When the Σ3 (111)[1-10] symmetric tilt grain boundary in bcc Mo (extension normal to the interface at 0 K, in-plane cell vectors frozen, 30-site bicrystal, minimum width 4.5 Å, interfaces 14 Å apart, 520 eV kinetic energy cutoff, strain relative to the solute-free bicrystal length, tensile stress positive) is calculated with RPBE (remark: not fully relaxed), the normal stress under 21.75% tensile strain is 22.4 GPa, the normal stress under 22.5% tensile strain is 23.7 GPa and the normal stress under 24% tensile strain is 23.7 GPa.